Computed values

## LiAlNb2O6 (Pmm2), at 6 GPa
DFT-r2SCAN results
longest distance from Li to its first shell of neighbours: 2.219 Å
change in volume: -4.857 %

## W3MoS8, sheet, +2% uniaxial strain in its plane, at right angles to a shortest lattice vector
DFT-PBEsol results
electron affinity: 4.1 eV

## orthorhombic Ti2Nb2CoRu3 (Fmmm), -0.75% biaxial strain parallel to (100)
PET-OMat-S (machine-learned potential) results
volume: 15 Å³/atom

## rock-salt LiCl (Fm-3m), at 4.5 GPa
DFT-r2SCAN results
lattice constant a: 4.924 Å
density: 2.358 g/cm³
mean distance to the nearest neighbour: 2.462 Å
shortest distance from Li to its first shell of neighbours: 2.462 Å
longest distance from Li to its first shell of neighbours: 2.462 Å
change in volume: -9.526 %
lab value: LiCl (rock salt, Fm-3m) at ambient pressure: a = 5.15 Å, density 2.068 g/cm³ (295 K, X-ray density)